Within HSE06, Hf₇PdN₈ (space group P1) (middle pair) (remark: doubtful: it includes the strain energy of another functional's geometry) is found to have an E(pair) − E(isolated defects) of -0.541 eV.

Within HSE06, the (110) surface of MnAu2Sn6 (space group Immm) (11.1 Å film) is found to have a work function Φ of 4.30 eV.